DFT results

r²SCAN+rVV10 gives a free-standing (101) film of 6 cation layers cut from anatase (I41/amd) TiO2 (2×1 cell, bare, doped with 1 Sr for Ti and 1 O vacancy per 39 Å² cell, dopants in the outermost cation layer) (remark: not checked against measurements; includes a lasting rearrangement of the host) an average change in bond vectors upon doping, cation layer 1 counted from the surface near the dopants of 0.87 Å, an average change in bond vectors upon doping, cation layer 2 counted from the surface near the dopants of 0.12 Å, an average change in bond vectors upon doping, cation layer 3 counted from the surface near the dopants of 0.05 Å, an average change in bond vectors upon doping, cation layer 4 counted from the surface near the dopants of 0.02 Å, an average change in bond vectors upon doping, cation layer 5 counted from the surface near the dopants of 0.01 Å and an average change in bond vectors upon doping, cation layer 6 counted from the surface near the dopants of 0.01 Å.